Simulation summary

Hf$_{2}$RuAl$_{3}$ intermetallic (P6$_{3}$/mmc) / AM05 / energy of formation: -0.57 eV/atom
ordered Ga$_{0.5}$Sc$_{0.5}$N (P$\bar{3}$m1) / RPA@r²SCAN / energy of formation: -1.08 eV/atom
Cr$_{2}$Cu$_{5}$Ni intermetallic (I4/mmm) / r²SCAN / energy of formation: 0.14 eV/atom
LaPtAuZn$_{2}$ intermetallic (P4/nmm) / LDA (remark: doubtful: it includes the strain energy of another functional's geometry) / energy of formation: -0.66 eV/atom